Computed values

## Hg4SSe3 (space group Pmmm)
SevenNet-0 (machine-learned potential) results
E_f: -0.03 eV per atom

## Cu₈Ge (space group I4/mmm)
vdW-DF-cx results
mean atomic volume: 11.8 A^3/atom